| Crystal | Space group | System | Theory | Remark | Surface formation energy [J/m²] |
|---|---|---|---|---|---|
| tungsten vanadium oxide (WVO4) | No. 113 | (001)-oriented surface, 11.1 Å slab | GGA-PBEsol | doubtful: the cell isn't fully relaxed | 1.91 |
| Ag5Al4 intermetallic | No. 139 | (110)-oriented surface, 12.3 Å slab | PET-OMat-S (machine-learned potential) | - | 0.88 |
| BiO2 (dibismuth tetroxide) | No. 15 | (001)-oriented surface, 14.6 Å slab | PBEsol+D3(BJ) | doubtful: it includes the strain energy of another functional's geometry | 1.50 |
| barium copper bismuth telluride (BaCuBiTe3) | No. 11 | (010)-oriented surface, 8.8 Å slab | r2SCAN+SOC | doubtful: it includes the strain energy of another functional's geometry | 0.31 |
| Y2CF2(11-20) slab | No. 164 | 10.9 Å slab | HSE | - | 1.53 |
| V2FePt3 | Cmmm | (010) surface, 22.6 Å film | PET-OMat-S (machine-learned potential) | not the ground state | 2.37 |
| Hg2Zn2STe3(010) slab | No. 8 | 4.3 Å slab | SevenNet-l3i5 (machine-learned potential) | - | 0.07 |
| Mg2SeTe | P3m1 | (11-20) surface, 6.6 Å film | r²SCAN | - | 0.41 |
| TaIr2Cu intermetallic | No. 139 | (100)-oriented surface, 7.9 Å slab | HSE | doubtful: it includes the strain energy of another functional's geometry | 3.03 |
| Nb5VW4 intermetallic | No. 123 | (101)-oriented surface, 9.4 Å slab | HSE | doubtful: it includes the strain energy of another functional's geometry | 3.34 |
| chalcopyrite BeGeN2(110) slab | - | 8.9 Å slab | LDA | doubtful: it includes the strain energy of another functional's geometry | 2.51 |
| MnCoGa intermetallic | No. 107 | (100)-oriented surface, 7.4 Å slab | r²SCAN | - | 1.96 |
| CoPdCuSn | P3m1 | (11-20) surface, 5.8 Å film | GGA-PBEsol | - | 0.53 |
| calcium rhodium silicide (CaRhSi) | No. 129 | (100)-oriented surface, 4.1 Å slab | HISS | doubtful: it includes the strain energy of another functional's geometry | 1.28 |
| Ge4SeTe3(010) slab | No. 13 | 16.5 Å slab | GGA-PBEsol | - | 0.35 |
| Cd4Se3Te(11-20) slab | No. 160 | 10.9 Å slab | bond-order (force field) | - | 0.67 |